When the (10-10) WRh3 surface (P63/mmc, No. 194) (d_slab = 4.7 Å) is calculated with HSE, the DOS within ~0.2 eV of E_F is 0.908 states/eV per atom.